DFT results

1. non-crystalline In2O3, In atom (bonded to 4 O; 3.78 Å from the defect) at interstitial H (charge -1; as H on metal; nearest metals In at 1.7 Å, In at 3.1 Å, In at 3.1 Å, In at 3.2 Å and In at 3.5 Å): r²SCAN (remark: not checked against measurements; a learned potential made the glass; usually not the lowest form at this charge; includes a lasting rearrangement of the glass; without the cell's charged background, about 0.2 eV higher per unit of positive charge; with the core hole its sign may differ) In 1s XPS binding energy shift (initial-state approximation) referenced to the mean of all In sites in the defect-free film 0.30 eV, initial-state contribution to the In 1s binding energy shift, referenced to the same atom with no defect present 0.01 eV
2. amorphous mixed oxide of indium, gallium and zinc in the atomic proportions 10:1:1, In atom (bonded to 5 O; to 6 O without the defect; 2.60 Å from the defect) at an O vacancy holding one H (charge +1; as H on metal; the missing O was bonded to 4 In; nearest metals In at 2.0 Å, In at 2.5 Å, In at 2.6 Å, In at 3.4 Å and In at 4.2 Å): r²SCAN (remark: not checked against measurements; a learned potential made the glass; without the cell's charged background, about 0.2 eV higher per unit of positive charge; with the core hole its sign may differ) In 1s XPS binding energy shift (initial-state approximation) referenced to the mean of all In sites in the defect-free film 0.74 eV, initial-state contribution to the In 1s binding energy shift, referenced to the same atom with no defect present -0.02 eV
3. amorphous In-Ga oxide (In:Ga = 2:1), In atom (bonded to 5 O; to 6 O without the defect; 2.36 Å from the defect) at interstitial H (charge -1; as a hydroxyl; nearest metals In at 2.4 Å, Ga at 2.4 Å, In at 2.6 Å, In at 2.6 Å and In at 3.1 Å): r²SCAN (remark: not checked against measurements; a learned potential made the glass; metals trap two of the electrons, and in HSE06 such forms are almost never as stable as charge +1; includes a lasting rearrangement of the glass; without the cell's charged background, about 0.2 eV higher per unit of positive charge; with the core hole its sign may differ) In 1s XPS binding energy shift (initial-state approximation) referenced to the mean of all In sites in the defect-free film 0.42 eV, initial-state contribution to the In 1s binding energy shift, referenced to the same atom with no defect present 0.36 eV
4. amorphous In-Ga-Zn oxide (In:Ga:Zn = 1:1:2), In atom (with a share of the trapped electrons; neighbours O at 2.22, 2.26 and 2.29 Å; H at 2.09 Å; nearest metal Zn at 2.74 Å; 2.09 Å from the defect) at an O vacancy holding one H (charge -1; as H on metal; the missing O was bonded to 1 In, 1 Ga and 1 Zn; nearest metals Ga at 1.7 Å, In at 2.2 Å, Zn at 2.4 Å, Zn at 3.1 Å and Zn at 3.2 Å): r²SCAN (remark: not checked against measurements; a learned potential made the glass; it may ionize in a larger cell; metals trap two of the electrons, and in HSE06 such forms are almost never as stable as charge +1; without the cell's charged background, about 0.2 eV higher per unit of positive charge; with the core hole its sign may differ) In 1s XPS binding energy shift (initial-state approximation) referenced to the mean of all In sites in the defect-free film 0.14 eV, initial-state contribution to the In 1s binding energy shift, referenced to the same atom with no defect present 0.20 eV